{"formula": "Cs2SnF6", "sg": "P-3m1", "xc": "an independent-particle absorption spectrum (r²SCAN, shifted to HSE06's gap)", "optical anisotropy Δn (589 nm)": 0.013, "589 nm refractive index": 1.50, "theoretical absorption onset relative to the band gap [eV]": 0.16}
{"formula": "cubic CsClO4", "xc": "r2SCAN meta-GGA", "high-frequency dielectric constant": 2.11, "minimum optical vibrational frequency [1/cm]": 59, "highest optical phonon frequency for q → 0 including the nonanalytic term [1/cm]": 1152, "width of the negative-permittivity region between 770 and 1250 cm⁻¹ [1/cm]": 51}
{"formula": "RbKTe2", "sg": "P63/mmc", "xc": "r²SCAN+rVV10", "net magnetic moment μ [Bohr magnetons per atom]": 0.00}
{"formula": "RhTe3", "sg": "Pmma", "xc": "r²SCAN+D4", "enthalpy of formation [eV/atom]": -0.31}
{"formula": "cubic HfTi3Os4", "sg": "Im-3m", "xc": "r2SCAN meta-GGA", "r2SCAN square-wire resistivity ρ (w = 8 nm, T = 300 K) [uOhm cm]": 33.8}
{"formula": "tetragonal Cs4BaI6", "sg": "I4/mmm", "xc": "r²SCAN, of the electrons alone", "n_max − n_min": 0.002, "refractive index n": 1.830}
{"formula": "tetragonal SmCo2B2", "sg": "I4/mmm", "xc": "DFT (PBEsol)", "fully quasi-harmonic average linear thermal expansivity at room temperature using the PBEsol functional [×10⁻⁶ K⁻¹]": 7.3, "fraction of the positive expansion contribution compensated by NTE modes (mode Grüneisen parameter γ_i < 0) at room temperature, calculated with PBEsol [%]": 0.0}
{"formula": "monoclinic CdSn2Br6", "sg": "C2/m", "xc": "r²SCAN+rVV10", "crystal density [g/cm³]": 5.23, "formation energy with respect to competing phases [meV atom⁻¹]": 2, "atomization energy per atom [eV/atom]": 2.81}
{"formula": "orthorhombic Sr3MgTiN4", "sg": "Pnna", "xc": "r2SCAN meta-GGA", "enthalpy of formation [eV/atom]": -1.19}
{"formula": "tetragonal Ti2Ag2Al", "sg": "I4/mmm", "xc": "DFT (PBEsol)", "mean atomic volume [Å³/atom]": 16.4}
{"formula": "Ca4Bi2Te3I2", "sg": "P-3m1", "xc": "optB86b-vdW", "theoretical smallest direct gap [eV]": 0.78}
{"formula": "HfHF3", "sg": "R-3m", "xc": "r²SCAN, of the electrons alone, at long wavelengths", "refractive index n": 1.938, "n_max − n_min": 0.553}